First-principles data

Y3In4 (R-3), neutral In vacancy (8-fold site), 28-atom cell by LDA -> density of states within about 0.4 eV of the Fermi energy 0.714 states/eV per atom